According to r²SCAN+rVV10, an antiparallel bilayer of CdI2-type ZnBr2 on GaSe midway between AbbA BaC and AbbA CbA stacking (sites lettered from the bottom, anions in capitals, strained to a common lattice) (remark: not checked against measurements) has an E_rel (reference stacking: AbbA BaC) of 12.42 meV per unit cell, a van der Waals gap (distance between facing atomic planes) of 3.419 Å and an electrostatic potential jump from the vacuum below to the vacuum above of 66.8 mV.
At the optB86b-vdW level, a bilayer of HfSSe (Se-Hf-S from the bottom) on GaSe midway between AbbA BaC and AbbA CbA stacking (sites lettered from the bottom, anions in capitals, strained to a common lattice) (remark: not checked against measurements; sensitive to the choice of valence shells) shows an E_rel (reference stacking: AbbA BaC) of 7.27 meV per unit cell and a van der Waals gap (distance between facing atomic planes) of 3.260 Å.